DFT (r2SCAN) gives tetragonal AgBiOS [P4/nmm] a formation energy of -0.71 eV/atom.